Sn₅Sr₃Li₂ (P4/mbm) / r2SCAN meta-GGA / shear modulus of elasticity: 18 GPa / E: 47 GPa
Sn₂Ca₅ (Cccm) / r2SCAN meta-GGA / shear modulus of elasticity: 19 GPa / E: 48 GPa
MoCdTeO₆ (P4̄2₁m) / r2SCAN+U+rVV10 / shear modulus of elasticity: 26 GPa / E: 70 GPa
ZnCu₆Ge (Pmm2) / r2SCAN meta-GGA / shear modulus of elasticity: 45 GPa / E: 122 GPa